Calculated properties

We ran r²SCAN on HSE06 geometries on Bi on Si's site in β-Si3N4 (space group P63/m) (charge -2, spin 1/2, about Cs symmetry, nucleus: Si with 4 N at 1.67 to 1.78 Å, 3.46 Å from the atom with the most spin, mean of 2 alike) (remark: the isotropic part lacks core polarization) and found that its isotropic ²⁹Si hyperfine coupling a is 1.17 MHz and its axial ²⁹Si hyperfine coupling b (A∥ = a + 2b) is -1.25 MHz. We ran HSE06 on r²SCAN geometries on Co on Ga's site at the threading mixed (a+c) dislocation in GaN (space group P63mc) (Burgers vector 1/3⟨11-23⟩, line along [0001], glide plane (1-100), lowest core structure found, one defect per 10.4 Å of line) (remark: the same calculation in r2SCAN missed its lab check in Si; may not be converged with the cell's size) and found that its binding energy to the dislocation (positive if they attract, Fermi level at mid-gap, charge 0 at the core and -1 in the bulk) is 1.06 eV, its binding energy to the dislocation (positive if they attract, charge +1) is 1.79 eV, its binding energy to the dislocation (positive if they attract, charge 0) is 1.18 eV and its binding energy to the dislocation (positive if they attract, charge -1) is 0.86 eV. We ran RPBE on r²SCAN geometries on Ag on Ta's site in TaN (space group P-62m) (the lowest of the inequivalent sites, rich limits set by the pure elements or spontaneous vacancies, ignoring other compounds) (remark: not checked against measurements; may not be converged with the cell's size) and found that its solution energy (Ta-rich, Ag from bulk Ag) is 4.32 eV and its solution energy (N-rich, Ag from bulk Ag) is 2.36 eV. When the Pᵢ defect in cubic CoAl (space group Pm-3m, #221) (preferred site, P from PH₃ with H₂ evolution) is calculated with r²SCAN+rVV10 on rescaled r²SCAN geometries (remark: not checked against measurements; run without spin, though r2SCAN would give the crystal moments; the small cell strains the interstitial, raising its energy), the solution energy (without zero-point energy) is 6.23 eV and the solution energy (with zero-point energy from r2SCAN) is 6.07 eV. When Si substituting for the Ga of a Ga dangling bond with three N back-bonds near the interface of Si₃N₄ on the polar faces of Al₀.₂₅Ga₀.₇₅N (in the Al₀.₂₅Ga₀.₇₅N layer, 0.6 Å from its metal-polar (0001) boundary with Si₃N₄ (interface 1)) is calculated with DFT-HSE06 (remark: one site in one model), the net spin moment (charge state +1) is 1 μB, the length of the Si atom's shortest bond, to N (charge state +1) is 1.777 Å, the intrinsic atomic orbital (IAO) charge of the Si atom (charge state +1) is 1.08 e and the largest Hirshfeld spin of one atom, on Si (charge state +1) is 0.55 μB. When an H atom (of a hydroxyl; nearest O at 1.007 and 1.53 Å; its O has Ga at 2.09 Å (which has 5 O), In at 2.23 Å (5 O), In at 2.35 Å (6 O)) at interstitial H (charge +1; as a hydroxyl; nearest metals Ga at 2.3 Å, In at 2.4 Å, In at 2.6 Å, Ga at 2.7 Å and In at 2.9 Å) in amorphous indium gallium oxide with an atomic In:Ga ratio of 1:2 is calculated with LAK on r²SCAN geometries (remark: such values missed their lab check, which had only other elements; a learned potential made the glass), the quadrupole coupling C_Q of ²H is 0.163 MHz and the field-gradient asymmetry η is 0.14. When the band of the symmetric Mo-N stretch of NH bonded to two Mo and N (mixed with the skeletal bend at NH bonded to two Mo and N; one mode per cell) at the reacting site after the step N2H4 → NHNH2* + H* (N2H4 dissociates at a bond to H) on clean Mo(110) (1.1 nm² supercell) is calculated with r²SCAN+rVV10 (remark: such values missed their lab check in r2SCAN+rVV10; the product may have lower forms), the harmonic wavenumber is 505 cm-1 and the harmonic wavenumber with D in place of H is 467 cm-1. We ran DFT-r2SCAN on P on Si's site next to interstitial H in ZrSiO4 (space group I41/amd) (charge -2, C1 symmetry) (remark: the structure may be metastable in r2SCAN) and found that its bond length H-P (at the defect) is 1.386 Å and its net spin moment is 0 μB.